Mg2AgAlSe4 (I-42m); HISS (remark: without LO-TO splitting); top zone-centre optical mode: 368 cm^-1
Hf₂TiSSe₅ (Cm); rVV10 (remark: without LO-TO splitting); top zone-centre optical mode: 282 cm^-1